DFT results

| Compound | Space group | Theory | V/N [Å³ per atom] |
|---|---|---|---|
| Ni15Al4Ge | P4/mmm | CHGNet 0.3.0 (machine-learned potential) | 11.3 |